Calculated properties

Crystal, System, Theory, Remark, Molecular adsorption energy (negative if bound) [eV]
bare W(110) slab, "hexanethiol adsorbed, A = 1.13 nm² per cell", r2SCAN+rVV10, -, -2.35
amorphous SiO2 surface bearing 4.1 OH groups per nm², "(2,4-dimethylpentadienyl)(ethylcyclopentadienyl)ruthenium adsorbed on a full inhibitor layer of bis(dimethylamino)dimethylsilane (bound by SiMe2(NMe2)2 + H* → SiC4H12N* + C2H7N; 2.1 per nm²), less one molecule per cell,, A = 1.45 nm² per cell", optB88-vdW//r2SCAN+rVV10, not checked against measurements; one patch of a glass that a learned potential made; the reference layer relaxed to a lower form; the slab has a lower form, -1.19
non-crystalline Si3N4 with 4.3 surface NH2 and 4.3 surface NH per square nanometer, "tricarbonyl(trimethylenemethane)ruthenium adsorbed on a full inhibitor layer of dichlorodimethylsilane (bound by SiMe2Cl2 + H* → SiC2H6Cl* + HCl; 2.6 per nm²), A = 1.16 nm² per cell", ωB97M-V//r2SCAN+rVV10, not checked against measurements; one patch of a glass that a learned potential made; the slab has a lower form, -0.61
bare Ru(0001) slab, "(diisopropylamino)silane adsorbed, A = 1.01 nm² per cell", r2SCAN+rVV10, "a lower, reacted state exists", -1.07
pristine TiN(100), "bis(tert-butylimido)bis(dimethylamido)molybdenum adsorbed on a full inhibitor layer of aniline (bound by aniline → C6H6N* + ½ H2; 4.5 per nm²), less one molecule per cell,, A = 1.78 nm² per cell", optB88-vdW//r2SCAN+rVV10, not checked against measurements, -1.02